Simulation summary

| crystal | space group | functional | n-type DOS effective mass [m_0] | CB effective density of states at 300 K [per cm³] | effective mass (holes) [m_0] | valence band DOS mass [m_0] | effective density of states in the valence band at 300 K [per cm³] | energy separation between the two highest valence bands [eV] |
|---|---|---|---|---|---|---|---|---|
| HgMg2F6 | P-31m | r²SCAN | 0.61 | 1.2e+19 | 1.9 | 9.9 | 7.8e+20 | 0.00 |